Calculated properties

Hg2Zn7S3Te6 [Cm] by rSCAN (remark: doubtful: it includes the strain energy of another functional's geometry) → ΔE_mix vs. P3m1 Hg3STe2 and P3m1 Zn3STe2 6.965 meV/atom